Formula  Space group  System  Method  Remark  Result
CaRh3Ge2  P6/mmm  -  SCAN  doubtful  electronic DOS in a window of about ±0.4 eV centered on the Fermi energy 0.411 states/eV per atom
Hf₃MnRu₂  #123  -  MACE-MPA-0 (machine-learned potential)  -  atomic volume 17 A^3/atom
Ba₅SnS₆(0 1 0) surface  #12  19.9 Å slab  HSE06 hybrid DFT  -  E_surf 0.6 J/m^2
TiNb₂Si₃Ge₃  #5  -  GGA-PBEsol  -  speed of sound (longitudinal, polycrystalline) 7.111 km s⁻¹; aggregate shear-wave velocity V_S 4.415 km s⁻¹; Debye temperature from elastic constants 588.2 K